Simulation summary

crystal, space group, functional, band center of the strongest IR absorption [cm^-1], band strength A of the most intense IR absorption [km/mol], total IR intensity [km/mol], highest longitudinal-optic (LO) polar mode frequency [cm^-1], observed
hexagonal CaZnOS, P6₃mc, DFT (r2SCAN), 364, 707, 2010, 619, -
KPO2F2, Pnma, DFT (r2SCAN), 1311, 578, 1791, 1369, -
monoclinic BaSnS₂, Pm, r²SCAN+rVV10 and r²SCAN, 140, 850, 1830, 338, -
BaCu2V2O8, I-42d, r²SCAN and HSE06, 767, 3223, 10466, 929, -
orthorhombic RbLiO, Pnma, DFT (r2SCAN), 582, 330, 1062, 681, -
monoclinic MnMoF₅, C2/c, r²SCAN+U and HSE06, 519, 748, 2159, 657, -
monoclinic CdGeAsP, Cc, DFT (r2SCAN), 367, 174, 970, 378, -
orthorhombic CH₄N₃Rb, Pnma, r²SCAN+rVV10 and r²SCAN, 3336, 1360, 5262, 3463, -
rhombohedral Bi₂NiAlO₆, R3, r²SCAN+U and HSE06, 293, 1203, 9009, 650, -
orthorhombic GeNF, Cmc2₁, r²SCAN+rVV10 and r²SCAN, 785, 709, 1825, 944, -
trigonal SnGeSiO₆, P312, DFT (r2SCAN), 600, 3329, 7800, 852, -
trigonal Sr₃Ga₃Ge₂TaO₁₄, P321, DFT (r2SCAN), 605, 1871, 15450, 833, -
tetragonal Y₂GeWO₈, I-4, DFT (r2SCAN), 682, 2143, 10250, 877, -
CuPt-ordered Ga2AsP, R3m, DFT (r2SCAN), 342, 493, 1037, 378, -
tetragonal BaLaSe₂F, P4/nmm, r²SCAN+rVV10 and r²SCAN, 203, 398, 1488, 344, -
Sr3Co(CN)3, P63/m, DFT (r2SCAN), 1702, 8574, 11432, 1764, -
orthorhombic SrPtO₃, Cmcm, DFT (r2SCAN), 490, 1308, 2999, 651, -
monoclinic Ba₆SeS₅, C2/m, r²SCAN+rVV10 and r²SCAN, 154, 1075, 4095, 250, -
distorted perovskite SrHfS₃, -, DFT (r2SCAN), 159, 1033, 2599, 366, -
Sr3GeSe4, Pmn21, r²SCAN+rVV10 and r²SCAN, 29, 274, 1744, 217, -
tetragonal MgInAlO₄, P4₁22, DFT (r2SCAN), 423, 1023, 4899, 762, -
rhombohedral SrPd₄O₈, R-3m, PBEsol+U, 508, 4274, 6947, 603, -
triclinic CuS₂O₆F₂, P-1, r²SCAN+rVV10 and HSE06, 1170, 2192, 5760, 1371, -
4H-ZnS, -, DFT (r2SCAN), 274, 347, 532, 343, ZnS (phase not stated): zone-centre LO phonon 43.6 meV
ZnNiP2O7, P21/c, r²SCAN+U and HSE06, 1047, 1720, 8085, 1244, -
monoclinic CaSn(PO₄)₂, C2/c, DFT (r2SCAN), 940, 2270, 8623, 1226, -
orthorhombic CaAg₂GeS₄, I222, DFT (r2SCAN), 217, 422, 2338, 407, -
orthorhombic LaCrGeO₅, Pbam, r²SCAN+U and HSE06, 483, 1304, 6342, 810, -
MnCr2S4, C2/m, r²SCAN and PBEsol+U, 315, 605, 2584, 379, -
tetragonal Y₂Pd₂O₅, P4₂/m, DFT (r2SCAN), 456, 1631, 5818, 647, -
tetragonal Ca₃ZnON₂, P4/mmm, DFT (r2SCAN), 321, 1944, 5654, 767, -
ScCrTeO6, P-31c, r²SCAN+U and HSE06, 480, 2297, 8040, 767, -